First-principles data

| Crystal | Symmetry | Case | Functional | Typical distance from Ta to the nearest Ta [Å] | Typical distance from Ta to the nearest Ti [Å] | Typical distance from Ta to the nearest N [Å] | Typical distance from Ti to the nearest Ti [Å] | Typical distance from Ti to the nearest N [Å] | Typical distance from N to the nearest N [Å] |
|---|---|---|---|---|---|---|---|---|---|
| titanium nitride (TiN) | #225 | randomly distributed substitutional Ta on Ti sites, 2.9 defects per 100 lattice sites, i.e. 6% of the Ti sublattice | GGA-PBEsol | 4.49 | 2.99 | 2.12 | 2.96 | 2.10 | 2.97 |